crystal, symmetry, theory, result, measured
elpasolite YNaCs2F6, Fm-3m, DFT-HSE06, optical dielectric constant 2.17; refractive index n 1.47; optical birefringence 0.000; reflectance in the transparent region below the gap 0.037; optical polarizability 12.3 Å³ per formula unit, -
thortveitite-type Sc2Ge2O7, -, DFT-r2SCAN, optical dielectric constant 3.58; refractive index n 1.89; optical birefringence 0.052; reflectance in the transparent region below the gap 0.095; optical polarizability 15.1 Å³ per formula unit; maximum polar LO phonon wavenumber 1078 cm^-1, refractive index 1.847